DFT results

r²SCAN+U run on MoO2Te (No. 2), absolute temperature 300 K (remark: metallic, and in good metals electrons carry most of the heat; the lattice part leaves out scattering by electrons, so may be too high) finished: κL = 7.8 W/(m K), monoisotopic lattice thermal conductivity = 8.0 W/(m K), lattice contribution to the thermal conductivity with 100 nm grains = 6.1 W/(m K), lattice heat diffusivity = 3.4 mm²/s, isochoric heat capacity per unit volume = 2.27 MJ/(m³ K), heat-capacity-weighted phonon–phonon linewidth in per cent of frequency = 2.0
r2SCAN meta-GGA run on LiErO2 (No. 14), absolute temperature 300 K finished: median mean free path Λ of thermal energy carriers = 40 nm, median group velocity vg of the heat carriers = 2.7 km s⁻¹, median phonon lifetime (heat-carrying modes) = 13 ps
r²SCAN+SOC run on TiCoAs (No. 62), hole-type charge carriers (remark: The undoped crystal's own electrons and holes change the coefficient by 10 μV/K or more up to 10²¹ per cm³ at 300 K, up to 10²¹ at 600 K and up to 10²¹ at 900 K, and the second set's often at heavier doping and lower temperature too. Those values, of which some even have their sign reversed, hang on the overlap, and on giving electrons and holes the same relaxation time. r2SCAN can close a real gap. HSE06 gives these bands no gap) finished: Seebeck coefficient (1e+18 cm⁻³ doping, 900 K) = -8 uV/K, Seebeck coefficient (1e+19 cm⁻³ doping, 900 K) = -7 uV/K, Seebeck coefficient (1e+20 cm⁻³ doping, 900 K) = -5 uV/K, Seebeck coefficient (1e+21 cm⁻³ doping, 900 K) = 24 uV/K
r2SCAN meta-GGA run on ZrCu2Zn (Fm-3m) finished: highest phonon energy ħω_max = 29 meV
r2SCAN meta-GGA run on orthorhombic perovskite LaGaO3, absolute temperature 300 K finished: phonon frequency below which 50% of the heat is carried = 60 cm^-1, phonon frequency below which 90% of the heat is carried = 309 cm^-1
r2SCAN meta-GGA run on Sr2ZnMoN4 (No. 59) (remark: has imaginary modes) finished: minimum phonon frequency (negative if imaginary) = -42 cm^-1, frequency of the highest phonon mode = 938 cm^-1, highest zone-centre LO frequency = 938 cm^-1
r2SCAN meta-GGA run on AgAsTeO6 (P-31c), at 600 K finished: intragrain lattice thermal conductivity along a for a grain size of 100 nm = 2.9 W/(m K), b-axis κph within one 100 nm crystallite = 2.9 W/(m K), κL ∥ c (within one 100 nm grain) = 0.57 W/(m K)
HSE06+SOC run on NaScGe2O6 (No. 15), negative charge carriers (e⁻) finished: Seebeck coefficient (1e+18 cm⁻³ doping, 300 K) = -396 uV/K, Seebeck coefficient (1e+19 cm⁻³ doping, 300 K) = -206 uV/K, Seebeck coefficient (1e+20 cm⁻³ doping, 300 K) = -66 uV/K